low-density non-crystalline InGaZnO₄ (mass density 4.75 g/cm³), In atom (bonded to 6 O; 3.69 Å from the defect) at an O vacancy (charge +2; the missing O was bonded to 3 In and 1 Ga; nearest metals In at 2.0 Å, In at 2.2 Å, Ga at 2.4 Å, In at 2.8 Å and Zn at 3.6 Å)
functional: LAK on r2SCAN geometries
remark: such values missed their lab check, which had only other elements; a learned potential made the glass; includes a lasting rearrangement of the glass
C_Q(¹¹⁵In): -241 MHz